DFT results

We ran PBEsol on NbCu<sub>5</sub> (F-43m) (at 6 GPa) and found that its volume is 12 Å³ per atom. We ran PET-MAD-S 1.6 (machine-learned potential) on Sc<sub>2</sub>S<sub>2</sub>Se (Immm) (-1% strain applied along the [001] axis) and found that its volume is 23 Å³ per atom.